First-principles data

Within r²SCAN, silicon impurity at the CSL Σ3 (112)[1-10] symmetric tilt boundary in face-centred cubic iridium (substituting for Ir 0.5 Å from the boundary plane, one solute atom per 0.72 nm²) (remark: this method missed its lab check) is found to have a segregation energy from substitutional solution in bulk iridium (negative when the solute is bound) of -0.39 eV. Within r²SCAN, Cl at the coincidence interface of Ir(111) with N-terminated TiN(111) (substituting for Ir 1.2 Å from the interface plane, one solute atom per 1.02 nm², matched at 16:13 surface cells, rotated by 13.9°, TiN strained by 0.8% and 0.8%) (remark: not checked against measurements; an idealized interface, with no sites tried inside the TiN; the solute relaxes over 1 Å off that site) is found to have a segregation energy from substitutional solution in bulk iridium (negative when the solute is bound) of -2.99 eV. S at the coincidence interface of Ir(111) with two sheets of graphene (one solute atom per 0.83 nm², matched at 13:16 surface cells, rotated by 13.9°, graphene strained by -0.5% and -0.5%) was studied in rev-vdW-DF2 (remark: not checked against measurements; an idealized interface, with no sites tried inside the graphene), where its segregation energy at the most stable site, relative to a substitutional site in bulk Ir (negative = favorable segregation) equals -3.35 eV. Ru at the Ir/SiO2 coincidence phase boundary, (111) plane of Ir against the O-terminated (0001) plane of α-quartz SiO2 (substituting for Ir 3.1 Å from the interface plane, one solute atom per 0.83 nm², matched at 13:4 surface cells, rotated by 13.9°, SiO2 strained by -0.4% and -0.4%) was studied in r²SCAN (remark: not checked against measurements; an idealized interface, with no sites tried inside the SiO2; the partner has distorted), where its segregation energy from substitutional solution in bulk iridium (negative when the solute is bound) equals -0.09 eV. Cu at the Ir(111)/β-Si3N4(0001) coincidence interface (substituting for Ir 0.9 Å from the interface plane, one solute atom per 1.60 nm², matched at 25:3 surface cells, rotated by 30°, Si3N4 strained by 3.2% and 3.2%) was studied in r²SCAN (remark: not checked against measurements; an idealized interface, with no sites tried inside the Si3N4), where its segregation energy from substitutional solution in bulk iridium (negative when the solute is bound) equals -0.47 eV. Within r²SCAN, Al at the coincidence interface of Ir(111) with cubic (3C) SiC(111) terminated by Si (one solute atom per 0.77 nm², matched at 4:3 surface cells, rotated by 30°, SiC strained by 1.9% and 1.9%) (remark: not checked against measurements; an idealized interface, with no sites tried inside the SiC) is found to have a segregation energy at the most stable site, relative to a substitutional site in bulk Ir (negative = favorable segregation) of -0.30 eV. Within r²SCAN, S at the Ir(111)/TaN(0001) coincidence interface with Ta-terminated WC-type TaN (substituting for Ir 0.5 Å from the interface plane, one solute atom per 1.02 nm², matched at 16:13 surface cells, rotated by 13.9°, TaN strained by 2.7% and 2.7%) (remark: not checked against measurements; an idealized interface, with no sites tried inside the TaN) is found to have a segregation energy from substitutional solution in bulk iridium (negative when the solute is bound) of -0.85 eV. sulfur at the coincidence-lattice interface of iridium (111) with the aluminum-terminated (0001) face of α-phase Al2O3 (one solute atom per 0.77 nm², matched at 3:1 surface cells, rotated by 30°, Al2O3 strained by -1.1% and -1.1%) was studied in PBEsol (remark: not checked against measurements; an idealized interface, with no sites tried inside the Al2O3; the cell's two interfaces act on each other across the thin layer), where its segregation energy at the most stable site, relative to a substitutional site in bulk Ir (negative = favorable segregation) equals -1.53 eV. sulfur at the coincidence-lattice interface between the (111) face of Ir and the (0001) face of Ti (substituting for Ir 0.5 Å from the interface plane, one solute atom per 1.02 nm², matched at 16:13 surface cells, rotated by 13.9°, Ti strained by 2.7% and 2.7%) was studied in r²SCAN (remark: not checked against measurements; an idealized interface, with no sites tried inside the Ti; the interface's composition is only metastable; a lower structure may exist; a lower, rearranged form isn't counted), where its segregation energy from substitutional solution in bulk iridium (negative when the solute is bound) equals -0.71 eV.